Calculated properties

Crystal  Space group  Method  Result  expt.
Rb2NaCuCl6  Fm-3m  r2SCAN+rVV10  net spin moment 0.00 μ_B/atom  -
CaCd2AsP  P3m1  HSEsol  calculated E_g 1.23 eV  -
Rb2NaAu3As2  P2_1/m  DFT-HSE06  calculated E_g 1.23 eV  -
La2MgGeO6  R-3  DFT-HSE06  calculated lowest direct bandgap 6.10 eV  -
CsBa2BrCl4  I4/mcm  r2SCAN+rVV10  density ρ 3.87 g/cm^3; signed distance to the hull of all other phases (positive above) 62 meV/atom; cohesive energy per atom 4.22 eV/atom  -
TaTe4I  P-1  r2SCAN+rVV10  calculated lowest direct bandgap 0.50 eV  -
Sr3Lu4O9  C2/m  r2SCANh  net spin moment 0.00 μ_B/atom  -
Tl2MgZnF6  P4/mmm  the RPA on the volume (on PBEsol's orbitals)  equilibrium volume V_0 within the random phase approximation (RPA) 13.94 Å^3/atom  -
LaThI  P6_3mc  r2SCAN+rVV10  B_0 42 GPa  -
CaFeO3  R3  r2SCAN+U  net spin moment 0.80 μ_B/atom  -
BaSb2O4  C2/c  r2SCAN+rVV10  mean atomic volume 17.3 Å^3/atom  -
Ba(OH)2·H2O  Pmc2_1  r2SCAN+rVV10  density ρ 3.79 g/cm^3; signed distance to the hull of all other phases (positive above) -3 meV/atom; cohesive energy per atom 4.17 eV/atom  Ba(OH)2(H2O) (phase not stated): density 3.743 g/cm³ (powder, relative density)
Lu4CO2Se2  R-3m  rev-vdW-DF2  formation energy -2.30 eV/atom  -
Rb2SiF6  P-3m1  r2SCAN+rVV10  mean atomic volume 14.4 Å^3/atom  -
Mg2MnH7  Imm2  DFT-PBEsol  calculated lowest direct bandgap 1.64 eV  -
Rb2SnOSe2  C2/m  r2SCAN+rVV10  mean atomic volume 31.8 Å^3/atom  -